Compound  Symmetry  Functional  Remark  Energy relative to the composition-weighted average of HgZn4Se3Te2 and HgZn4S3Te2 in their R3m forms [meV per atom]
Hg2Zn8SeS5Te4  R3m  PET-OMAD-S (machine-learned potential)  doubtful: the cell and its end members may not have kept one structure  2.820